Computed values

* MoO₃-II [P2₁/m, monoclinic], Cd(Mo), 1 in 8: HSE06 calculated gap between filled and empty levels 1.926 eV, net spin moment of the cell 4 μB, largest spin moment on one atom 1.708 μB
* LiBa₂RuO₆ [Fm-3m, cubic], (110) surface plane, 5.6 Å film: r2SCAN electron affinity 4.7 eV
* DyAgTe₂ [P-42₁m, tetragonal], (100) surface plane, 3.5 Å film: r2SCAN surface energy 0.5 J/m²
* orthorhombic perovskite NaFeF₃: HSE06 formation energy -2.7 eV per atom